Simulation summary

Task: estimate the r²SCAN+SOC result for negative charge carriers (e⁻) in Sr4PdTi3O12 (P-1, #2) (remark: The undoped crystal's own electrons and holes change the coefficient by 10 μV/K or more up to 10¹⁸ per cm³ at 900 K, and the second set's often at heavier doping and lower temperature too. Those values hang on the gap, and on giving electrons and holes the same relaxation time. r2SCAN usually makes a gap too narrow. HSE06 gives these bands a gap of 2.25 eV).
Answer: 300 K Seebeck coefficient when doped to 1e+18 carriers per cubic centimeter -474 μV K⁻¹, 300 K Seebeck coefficient when doped to 1e+19 carriers per cubic centimeter -276 μV K⁻¹, 300 K Seebeck coefficient when doped to 1e+20 carriers per cubic centimeter -88 μV K⁻¹ and 300 K Seebeck coefficient when doped to 1e+21 carriers per cubic centimeter -38 μV K⁻¹

Task: estimate the HSE06+SOC result for holes in Hf2ZrPt4Sb4 (I-42m).
Answer: 300 K Seebeck coefficient when doped to 1e+18 carriers per cubic centimeter 505 μV K⁻¹, 300 K Seebeck coefficient when doped to 1e+19 carriers per cubic centimeter 312 μV K⁻¹, 300 K Seebeck coefficient when doped to 1e+20 carriers per cubic centimeter 149 μV K⁻¹ and 300 K Seebeck coefficient when doped to 1e+21 carriers per cubic centimeter 53 μV K⁻¹